DFT results

Formula  Symmetry  Case  Theory  Remark  Result  experiment
Y₂Ni₂Cu₃  C2/m, no. 12  -  DFT-PBEsol  -  volume 15.7 Å3/atom  -
Mn2Ga2Sn  P-3m1  (10-10) surface, 11.3 Å film  DFT-r2SCAN  -  surface energy γ 0.82 J/m2  -
BaAgAl₂  C2/m, no. 12  -  BEEF-vdW  -  calculated band-gap energy 0.00 eV  -
double perovskite Sr₂LuBiO₆  -  (010)-oriented surface, film 5.9 angstroms in thickness  optB88-vdW  -  valence band maximum below the vacuum level 4.76 eV  -
La₄Ti₂Zn₂BiAs₃O₄  Fmm2, no. 42  -  SevenNet-l3i5 (machine-learned potential)  -  mixing energy relative to La₂TiZnAs₂O₂ and La₂TiZnBi₂O₂ in the P-4m2 structure -3.894 meV atom⁻¹  -
TiZnIn2  P4/mmm  Ga substituting for Zn, 1 in 8  optB88-vdW  -  average DOS within approximately ±0.4 eV of the Fermi level 0.451 states/eV per atom  -
NaFeO₂  Pc, no. 7  Mn at the Fe position (MnFe), 1 out of 8  PBEsol+DMFT  -  largest persistent d-electron local moment in the paramagnet 4.656 μB; instantaneous d-shell moment (maximum over sites) 4.687 μB  -
TaNb₂CrN₂  P4/nmm, no. 129  -  DFT-PBEsol  -  elastic modulus C33 447.0 GPa; elastic modulus C44 101.7 GPa; ν (Hill average) 0.311; longitudinal sound speed in the polycrystalline material 6.616 km s⁻¹; S-wave velocity of the polycrystalline material 3.462 km s⁻¹; elastic Debye temperature θD 504.5 K  -
MoInO₄  I4₁md, no. 109  -  DFT-HSE06  -  magnetic moment 0.17 Bohr magnetons per atom  -
In₂ZrTe₃  C2/m, no. 12  -  PET-OMat-S (machine-learned potential)  -  K0 28 GPa  -
La2NiGa6  Fm-3m  (111) surface, 20.4 Å film  r²SCAN+rVV10  -  work function φ 4.05 eV  -
ScAgAs₂  -  slab model of the (101) surface, thickness: approx. 11 Å, indexing: ordered cell, substitution: Cd for outermost Ag  DFT-PBEsol  -  mean nearest-neighbor separation 2.679 Å; thickness d from the bottommost to the topmost atom 9.704 Å; separation between a replacement atom and the closest atom in the rest of the thin film 2.642 Å  -
Ga6N2P3As  P3m1  Se substituting for As, 1 in 4  r²SCAN+rVV10  doubtful: the moment doesn't fit the electron count, so bands are partly filled on this k-mesh  total spin moment per cell 0.541 μB; largest local spin magnetic moment μ_spin 0.032 μB  -
Hf₂TiSiC₄  P3m1, no. 156  Ta at the Ti position (TaTi), 1 out of 4  DFT-r2SCAN  -  ΔE_sub 0.42 eV  -
CsAsF₄  C2, no. 5  -  DFT-PBEsol  -  E_f -2.43 eV/atom  -
V5Al3  I4/mmm  -  HISS  -  calculated band-gap energy 0.00 eV  -
2H-YCuO2  P63/mmc  -  DFT-PBEsol  -  calculated band-gap energy 2.64 eV  YCuO2 (phase not stated): optical gap = 3.5 eV
ScRu₂CoGa₄  R-3m, no. 166  Ir at the Co position (IrCo), 1 out of 4  DFT-r2SCAN  -  ΔE_sub -0.65 eV  -
Zr2CoGe  P21/m  (110) surface, 9.0 Å film  WC  -  work function φ 4.18 eV  -
BaRhCuSn₂  F222, no. 22  -  DFT-PBEsol  doubtful: it relaxed to a cell whose proportions differ from the given one's by over 8%  volume 23.6 Å3/atom  -
In₂AlN₃  P-3m1, no. 164  (11-20)-oriented surface, film 7.9 angstroms in thickness  DFT-HSE06  -  calculated band-gap energy 0.00 eV  -
W3Mo5N4  Pmm2  neutral Mo vacancy (site 2 of 5), 24-atom cell, from the pure elements  DFT-PBEsol  -  defect formation energy 1.34 eV  -
Mg₂Cd₂Zn₃S₇  P1, no. 1  -  mBJ  -  calculated widest band gap in the vicinity of the Fermi level 3.473 eV; calculated electronic gap between occupied and empty levels 3.473 eV  -
WIr₅Al₄  P4/mmm, no. 123  (110)-oriented surface, film 6.2 angstroms in thickness  rev-vdW-DF2  doubtful: it includes the strain energy of another functional's geometry  surface energy γ 2.58 J/m2  -